| Compound | System | Method | Remark | ²⁵Mg HFC principal component A_ii (smallest in magnitude) [MHz] | ²⁵Mg principal hyperfine coupling constant of intermediate magnitude [MHz] | ²⁵Mg principal hyperfine coupling constant of largest magnitude [MHz] |
|---|---|---|---|---|---|---|
| rock-salt MgO | Hg on the Mg site (Hg_Mg), charge -1, spin 1/2, about Oh symmetry, nucleus: Mg with 6 O at 2.08 to 2.10 Å, 5.95 Å from the atom with the most spin, mean of 12 alike | HSE06 hybrid DFT | the isotropic part lacks core polarization | -0.81 | -0.81 | -0.87 |